First-principles data

Within DFT-PBEsol, C substituting for N (C_N) (next to 3 In and 3 Sc) in InScYN₃ (P3̄m1, #164) (1 out of 18) is found to have a lattice constant a of 3.333 Å, a lattice constant c of 15.89 Å, a mean distance from the doped site to its 6 nearest neighbours of 2.305 Å and a change in volume per atom of 0.583 %.
Within rVV10, Pt4Te7S (P3) is found to have a density of states within about 0.4 eV of the Fermi level of 0.409 states/eV per atom.